Calculated properties

elementary step TiCl4* + AlCl2* → AlCl3* + TiCl3* on the Al-terminated (110) surface of γ-TiAl | RPBE//rev-vdW-DF2 (remark: this method puts whole depositions too far uphill; may include the slab's own magnetism) | reaction energy with each species adsorbed separately 0.18 eV
dissociation of adsorbed SiCl3F into adsorbed SiCl3 and adsorbed F on the Ru/Si-terminated (110) surface of CsCl-type RuSi | RPBE//rev-vdW-DF2 (remark: not checked against measurements) | reaction energy with each species adsorbed separately -0.37 eV
Al(C2H5)2F* dissociation into Al(C2H5)F* and C2H5* on the Al/Ir-terminated IrAl(110) surface | rev-vdW-DF2 (remark: this method puts whole depositions too far uphill) | reaction energy with each species adsorbed separately -0.28 eV
*SiCl2(CH3)2 → *SiCl(CH3)2 + *Cl over Ru(0001) | optB88-vdW//rev-vdW-DF2 (remark: not checked against measurements) | reaction energy with each species adsorbed separately -1.59 eV
methylated amorphous SiO2 with 2.8 Si-CH3/nm² and 1.4 OH/nm² (model of SiOCH), reaction [C5H9O2]* + Ru(EtCp)2 → EtCp* + [C5H9O2]Ru(EtCp) (Ru(EtCp)2 = bis(ethylcyclopentadienyl)ruthenium) at a full inhibitor layer of pivalic acid (bound by tBuCOOH + OH* → C5H9O2* + H2O; 0.7 per nm²), 1.45 nm² cell | rev-vdW-DF2//r²SCAN+rVV10 (remark: not checked against measurements; one patch of a glass that a learned potential made; the slab may have a lower form) | overall reaction energy, separated reactants to separated products 2.74 eV
*CH3CHC → *CH2CHC + *H over Ni(111) | rev-vdW-DF2 (remark: not checked against measurements) | reaction energy with each species adsorbed separately 0.15 eV
the reaction CO2* → CO* + O* on Mo(321) | optB88-vdW//rev-vdW-DF2 (remark: not checked against measurements) | reaction energy with each species adsorbed separately -1.20 eV
the reaction Rh(acac)(cod)* → Rh(acac)* + cod* on Rh(211), acac: acetylacetonate, cod: 1,5-cyclooctadiene | RPBE//rev-vdW-DF2 (remark: this method puts whole depositions too far uphill) | reaction energy with each species adsorbed separately -1.19 eV
the reaction Cu(hfac)* → Cu* + hfac* on Al-terminated θ-CuAl2(001), hfac: hexafluoroacetylacetonate | optB88-vdW//rev-vdW-DF2 (remark: this method puts whole depositions too far uphill; the surface itself rearranges) | reaction energy with each species adsorbed separately -0.40 eV
Al(111) with 8.2 H per nm² on its terrace, etch step *AlH2 + *H → AlH3(g) (the Al is an adatom, and takes H from the terrace), 1.10 nm² cell | RPBE//r²SCAN+rVV10 (remark: not checked against measurements) | net reaction energy after product desorption 0.05 eV | reaction energy to the adsorbed products, before desorption -0.29 eV | product desorption energy 0.34 eV | reaction energy with the product kept adsorbed in its lowest-energy geometry found -0.55 eV | negative of the adsorption energy of the gaseous product in its most stable adsorbed form found 0.60 eV
*CHCF2 → *CCF2 + *H over Ir(111) | RPBE//rev-vdW-DF2 (remark: not checked against measurements) | reaction energy with each species adsorbed separately -0.16 eV
Si46N32C26H28 model of a-SiCN:H at 21 at% H, reaction Si-N + H2O → Si-OH + H-N of one molecule with one Si-N bond, mean over 3 typical bonds | rev-vdW-DF2 on r²SCAN+rVV10 geometries (remark: the same calculation in r2SCAN+rVV10 missed its lab check on reaction energies; the glass is a bond-switching model; this glass's gap and easiest reactions may be those of defects; many such bonds gave no path; at some sites the attacked bond doesn't fully break) | ΔE_rxn (vs. free molecule + empty glass, negative = favourable) 1.09 eV
(2×1)-reconstructed Si(100) carrying one H on every dimer atom, etch step (*Si)2(*SiH)SiH + H(g) → (*Si)(*SiH)SiH2 + *Si• (H• breaking the Si-Si back bond), 1.18 nm² cell | HSE06-D3(BJ)//r²SCAN+rVV10 (remark: not checked against measurements) | reaction energy from the separated reactants to the product -0.92 eV
bare (110) face of tungsten, reaction SiH(NMe2)3 → Si(NMe2)3* + H* (SiH(NMe2)3 = tris(dimethylamino)silane) at a full inhibitor layer of aniline (bound by aniline → C6H6N* + ½ H2; 2.0 per nm²), less one molecule per cell,, 1.48 nm² cell | optB88-vdW//r²SCAN+rVV10 (remark: not checked against measurements) | ΔE, separated reactants → adsorbed products -2.43 eV
F-terminated Si0.5Ge0.5(100)-(2×1) surface with one F per dimer atom, etch step (*Si)SiF3 + F(g) → *Si• + SiF4(g) (F• breaking the last Si-Si back bond; once the site has reacted with 2 F2), at a site where one Si atom starts bonded to F at 1.56, F at 1.59, F at 1.60, Si at 2.34 Å, 1.22 nm² cell | rev-vdW-DF2//r²SCAN+rVV10 (remark: not checked against measurements; one random arrangement of the alloy) | overall reaction energy, separated reactants to separated products -4.39 eV
Al(N(CH3)2)2Cl* → Al(N(CH3)2)2* + Cl* on the Al/Ni-terminated NiAl(110) surface | optB88-vdW//rev-vdW-DF2 (remark: this method puts whole depositions too far uphill) | reaction energy with each species adsorbed separately 0.86 eV
a-Si3N4 with an areal density of 4.3 per nm² for NH2 and 4.3 per nm² for NH, reaction Hhfac → hfac* + H* (by O-H scission, opening one of the surface's Si-N bonds; Hhfac = hexafluoroacetylacetone (enol)), 1.16 nm² cell | HSE06-D3(BJ)//r²SCAN+rVV10 (remark: not checked against measurements; its edge-sharing tetrahedra may be unusually reactive; one patch of a glass that a learned potential made; the slab has a lower form) | ΔE, separated reactants → adsorbed products -0.76 eV
a-HfO2 (6.7 OH/nm²), reaction [C11H19O2]* + HfCp(NMe2)3 → NMe2* + [C11H19O2]Hf(C5H5)(NMe2)2* (HfCp(NMe2)3 = (cyclopentadienyl)tris(dimethylamido)hafnium) at a full inhibitor layer of 2,2,6,6-tetramethyl-3,5-heptanedione (enol) (bound by Hthd + OH* → C11H19O2* + H2O; 1.7 per nm²), less one molecule per cell,, 1.19 nm² cell | rev-vdW-DF2//r²SCAN+rVV10 (remark: not checked against measurements; a product has no bond to the surface, and might desorb; one patch of a glass that a learned potential made) | ΔE, separated reactants → adsorbed products -0.32 eV
reaction Ti(CH3CH(CH3)O)3(CH3C(CH3)O)* → Ti(CH3CH(CH3)O)3* + CH3C(CH3)O* on Si-terminated C54-TiSi2(111) | r²SCAN+rVV10//rev-vdW-DF2 (remark: this method puts whole depositions too far uphill) | reaction energy with each species adsorbed separately -0.20 eV
NH2* + O* -> NH* + OH* on Co (0001) | rev-vdW-DF2 (remark: not checked against measurements) | reaction energy with each species adsorbed separately -0.16 eV
H loss from SiHBr2* to give SiBr2* and H* on the Si-terminated (210) facet of TiSi (axis convention b < c < a) | rev-vdW-DF2 (remark: not checked against measurements) | reaction energy with each species adsorbed separately 0.06 eV
CHNH2* dissociation into NH2* and CH* on the Hf/N-terminated HfN(100) surface | r²SCAN+rVV10//rev-vdW-DF2 (remark: not checked against measurements; the program warned about an electronic state) | reaction energy with each species adsorbed separately -0.73 eV
PF2_ads → PF_ads + F_ads on silicon-terminated NiSi2(111) | rev-vdW-DF2 (remark: not checked against measurements) | reaction energy with each species adsorbed separately -0.97 eV
a-TiO2 (4.1 OH/nm²), reaction O-H* + Ru(EtCp)(NC4H4) → O-Ru(NC4H4)* + EtCpH (Ru(EtCp)(NC4H4) = (ethylcyclopentadienyl)(pyrrolyl)ruthenium), 1.46 nm² cell | r²SCAN+rVV10 (remark: not checked against measurements; one patch of a glass that a learned potential made; other bonds change too) | overall reaction energy, separated reactants to separated products 3.17 eV | desorption energy of the gaseous by-product 3.25 eV